{"compound": "ZB GaAs", "system": "vanadium atom occupying a Ga lattice site, charge 0, spin 1, about Td symmetry, nucleus: As with 3 Ga at 2.45 to 2.46 Å and 1 V at 2.47 Å, 2.47 Å from the atom with the most spin, mean of 4 alike", "method": "r2SCAN on HSE06 geometries", "arsenic-75 quadrupolar coupling constant C_Q [MHz]": -76.1, "Voronoi atomic spin population ρ [electrons]": -0.048}